[r2SCAN+D3(BJ)] hafnium(IV) telluride (space group P63mc), -1.6% biaxial strain in the (0001) plane: strain component in the direction normal to (0001) = 0.769 %
[optPBE-vdW] MnRuFeAl (space group F-43m) (remark: not the ground state; without LO-TO splitting): ω_max(Γ) = 341 1/cm
[HSE06] BeGa2SiN4 (space group I-42m): average volume per atom = 9.8 Å³ per atom
[r2SCAN+rVV10] CdGeMg2O4 (space group Pmm2): E_onset (α = 10 μm⁻¹) = 1.791 eV, reflectance R at λ = 589 nm = 23.28 %, real part of the complex refractive index at 589 nm = 2.619, imaginary part of the refractive index at 589 nm = 0.746, real part of the complex refractive index at 193 nm = 2.032, imaginary part of the refractive index at 193 nm = 0.883